Formula, Case, Method, Remark, "Ga 1s binding energy shift in the initial-state approximation, relative to the Ga mean in the pristine film [eV]", Initial-state ΔBE(Ga 1s) vs. the same atom without the defect [eV]
glassy InGaZnO4, "Ga atom (neighbours O at 1.85, 1.85 and 1.85 Å; H at 1.65 Å; nearest metal Zn at 3.03 Å; 1.65 Å from the defect) at an O vacancy holding one H (charge +1; as H on metal; the missing O was bonded to 2 Ga and 1 Zn; nearest metals Ga at 1.8 Å, Zn at 1.8 Å, Ga at 2.9 Å, Zn at 3.8 Å and Ga at 3.9 Å)", r²SCAN, "not checked against measurements; a learned potential made the glass; without the cell's charged background, about 0.2 eV higher per unit of positive charge; with the core hole its sign may differ", 0.68, 0.57